First-principles data

compound	symmetry	system	functional	remark	result
Ni2Si	Pnma	free-standing 0.57 nm diameter [010] nanowire, 9 atoms per repeat, as Ni6Si3	PBEsol on rescaled r2SCAN geometries	this method missed its lab check on elements' work functions	Φ 4.57 eV
pseudomorphic W on Rh(111)	-	1 monolayer	r2SCAN+rVV10	the slab's magnetism may be an artefact	electron work function 5.72 eV; nearest-neighbor distance from the first layer to substrate Rh 2.64 Å; mean Bader charge per first-layer atom 0.29 e; unsigned Hirshfeld spin moment per atom in the outermost layer 0.00 Bohr magnetons; d-band center (εd) of the topmost layer relative to EF 0.07 eV
an adlayer of atomic Cl on Cu(111)	-	0.9 nm² cell	rev-vdW-DF2	-	work function at a coverage of 1.1 per nm² 5.11 eV; Bader net charge per adsorbed species (mean) at 1.1/nm² -0.50 e; work function at a coverage of 3.3 per nm² 5.33 eV; Bader net charge per adsorbed species (mean) at 3.3/nm² -0.49 e; work function at a coverage of 4.4 per nm² 5.42 eV; Bader net charge per adsorbed species (mean) at 4.4/nm² -0.48 e
CH3CH(CH2)CH3/Al3Sc(111), Al/Sc-terminated surface	-	1.16 nm² cell	rev-vdW-DF2	-	work function at a coverage of 3.4 per nm² 3.69 eV; Bader net charge per adsorbed species (mean) at 3.4/nm² -0.77 e; work function at a coverage of 4.3 per nm² 3.55 eV; Bader net charge per adsorbed species (mean) at 4.3/nm² -0.76 e; work function at a coverage of 5.2 per nm² 3.35 eV; Bader net charge per adsorbed species (mean) at 5.2/nm² -0.77 e
NbAs (niobium arsenide)	No. 109	freestanding (001) thin film (t = 1.18 nm), 8 atomic layers, unlike faces with the top one Nb-terminated, with 8.3 N atoms/nm² adsorbed in an ordered layer on the top face	RPBE on rescaled r2SCAN geometries	this method missed its lab check on elements' work functions	mean work function φ (upper and lower surfaces) 5.69 eV
one Hf atom on defect-free freestanding single-layer 1H-NbS2	-	where it lands, in a periodic sheet of 48 atoms	rev-vdW-DF2	-	φ on the metal-atom side 5.16 eV
coherent epitaxial Ir layer on clean TiN(100)	-	2 monolayers	r2SCAN+rVV10	-	electron work function 5.57 eV; nearest-neighbor distance from the first layer to substrate N 2.01 Å; mean Bader charge per first-layer atom -0.10 e; unsigned Hirshfeld spin moment per atom in the outermost layer 0.98 Bohr magnetons; d-band center (εd) of the topmost layer relative to EF -1.91 eV
Ru(0001) slab, initially bare, with S surface coverage of 11.9 atoms per square nanometre	-	0.76 nm² cell	r2SCAN+rVV10	a rebuilt layer, which a real surface needn't reach; this method missed its lab check on level shifts	electron work function 5.23 eV; Φ(modified) − Φ(unmodified) 0.15 eV